Q: What does r2SCAN give for orthorhombic Nb-V-Mo compound Nb3V2Mo3 (Immm, No. 71)?
A: The absorptive part of the interband relative permittivity at 3 eV is 19 and the absorptive part of the interband relative permittivity at 5 eV is 17.

Q: What does r2SCAN give for hexagonal Ba-Pd-Au compound BaPdAu (P-6m2, No. 187)?
A: The absorptive part of the interband relative permittivity at 3 eV is 9.9 and the absorptive part of the interband relative permittivity at 5 eV is 4.7.

Task: estimate the r2SCAN result for Y3Ni2 (R-3).
Answer: absorptive part of the interband relative permittivity at 0.5 eV 78, absorptive part of the interband relative permittivity at 0.75 eV 50, absorptive part of the interband relative permittivity at 1 eV 40, absorptive part of the interband relative permittivity at 1.25 eV 29, absorptive part of the interband relative permittivity at 1.5 eV 27 and absorptive part of the interband relative permittivity at 2 eV 20

Task: estimate the r2SCAN result for tetragonal Ti-Rh-Zn compound TiRh5Zn2 (I4/mmm, No. 139).
Answer: absorptive part of the interband relative permittivity at 3 eV 23 and absorptive part of the interband relative permittivity at 5 eV 6.3

Q: What does r2SCAN give for tetragonal PrRu2Si2 (praseodymium ruthenium silicide) (I4/mmm, No. 139)?
A: The absorptive part of the interband relative permittivity at 3 eV is 11 and the absorptive part of the interband relative permittivity at 5 eV is 10.

Q: What does r2SCAN give for tetragonal ZrPd5Si (zirconium palladium silicide) (P4/mmm, No. 123)?
A: The absorptive part of the interband relative permittivity at 0.5 eV is 8.8, the absorptive part of the interband relative permittivity at 0.75 eV is 17, the absorptive part of the interband relative permittivity at 1 eV is 23, the absorptive part of the interband relative permittivity at 1.25 eV is 30, the absorptive part of the interband relative permittivity at 1.5 eV is 27 and the absorptive part of the interband relative permittivity at 2 eV is 31.

Task: estimate the r2SCAN result for orthorhombic PdTe (palladium telluride) (Imm2, No. 44).
Answer: absorptive part of the interband relative permittivity at 3 eV 5.2 and absorptive part of the interband relative permittivity at 5 eV 6.3

Q: What does r2SCAN give for orthorhombic Mg-In-Ga compound Mg4In2Ga (Immm, No. 71)?
A: The absorptive part of the interband relative permittivity at 3 eV is 8.2 and the absorptive part of the interband relative permittivity at 5 eV is 1.2.

Task: estimate the r2SCAN+rVV10 result for BaSn2Sb2 (I4/mmm).
Answer: absorptive part of the interband relative permittivity at 3 eV 16 and absorptive part of the interband relative permittivity at 5 eV 6.8

Q: What does r2SCAN give for ScCu6Al (Pm-3)?
A: The absorptive part of the interband relative permittivity at 3 eV is 16 and the absorptive part of the interband relative permittivity at 5 eV is 8.1.

Task: estimate the r2SCAN result for orthorhombic Mg-Zn-In compound Mg8ZnIn2 (Immm, No. 71).
Answer: absorptive part of the interband relative permittivity at 0.5 eV 63, absorptive part of the interband relative permittivity at 0.75 eV 43, absorptive part of the interband relative permittivity at 1 eV 33, absorptive part of the interband relative permittivity at 1.25 eV 67, absorptive part of the interband relative permittivity at 1.5 eV 62 and absorptive part of the interband relative permittivity at 2 eV 32

Q: What does r2SCAN give for orthorhombic Mg-Zn compound Mg3Zn2 (Immm, No. 71)?
A: The absorptive part of the interband relative permittivity at 3 eV is 6.1 and the absorptive part of the interband relative permittivity at 5 eV is 1.3.

Task: estimate the r2SCAN+rVV10 result for monoclinic Ag2BiSbTe4 (P2/m, No. 10).
Answer: absorptive part of the interband relative permittivity at 3 eV 15 and absorptive part of the interband relative permittivity at 5 eV 1.8

Q: What does r2SCAN give for hexagonal Ti-Sn compound Ti5Sn3 (P63/mcm, No. 193)?
A: The absorptive part of the interband relative permittivity at 0.5 eV is 51, the absorptive part of the interband relative permittivity at 0.75 eV is 31, the absorptive part of the interband relative permittivity at 1 eV is 30, the absorptive part of the interband relative permittivity at 1.25 eV is 30, the absorptive part of the interband relative permittivity at 1.5 eV is 36 and the absorptive part of the interband relative permittivity at 2 eV is 17.

Q: What does r2SCAN give for Zr10GeSb6 (P-31m)?
A: The absorptive part of the interband relative permittivity at 3 eV is 12 and the absorptive part of the interband relative permittivity at 5 eV is 12.

Q: What does r2SCAN give for tetragonal La2Pd4BiAs3 (lanthanum palladium bismuth arsenide) (P-4m2, No. 115)?
A: The absorptive part of the interband relative permittivity at 3 eV is 11 and the absorptive part of the interband relative permittivity at 5 eV is 8.2.